Computed values

Q: What does HSE06 give for Fe replacing Sn in rutile SnO₂ (P4₂/mnm, #136) (charge +1, spin 3/2, about D2h symmetry, nucleus: Sn with 6 O at 2.06 to 2.09 Å, 5.86 Å from the atom with the most spin, mean of 4 alike) (remark: the ground state is unsure; the isotropic part lacks core polarization)?
A: The smallest-magnitude principal value of the ¹¹⁹Sn hyperfine tensor is -1.98 MHz, the intermediate-magnitude principal value of the ¹¹⁹Sn hyperfine tensor is -2.03 MHz and the principal ¹¹⁹Sn hyperfine coupling constant of largest magnitude is -3.05 MHz.

Task: estimate the HSE06 result for a Sn–F defect pair (Sn_Si–Fᵢ) in low quartz (SiO₂) (charge 0, spin 1/2, about C1 symmetry, nucleus: Sn with 4 O at 1.90 to 2.07 Å and 1 F at 2.02 Å, part of the defect, 2.07 Å from the atom with the most spin) (remark: HSE06, which gave the structure, may spread the hole too far; the isotropic part lacks core polarization).
Answer: smallest-magnitude principal value of the ¹¹⁹Sn hyperfine tensor 180 MHz, intermediate-magnitude principal value of the ¹¹⁹Sn hyperfine tensor 183 MHz and principal ¹¹⁹Sn hyperfine coupling constant of largest magnitude 213 MHz